DFT results

CrCeB4 (space group Pbam)
functional: DFT-r2SCAN
zz component of the Cr electric-field-gradient tensor in its principal axis system: 1.87 ×10²¹ V/m²
Cr quadrupolar asymmetry parameter ηQ: 0.75
Cr quadrupolar coupling constant CQ (absolute value): 6.78 MHz
highest zero-field quadrupole resonance frequency of the Cr nuclei: 3.69 MHz